Computed values

[PBEsol at r2SCAN's lattice] zinc-blende GaP [F-43m], O on P's site next to a vacancy of Ga, charge -2, C3v symmetry (remark: the cell may be too small): mean distance from O to 3 Ga neighbours (for the defect's O, 64-site cell, one k-point) = 2.001 Å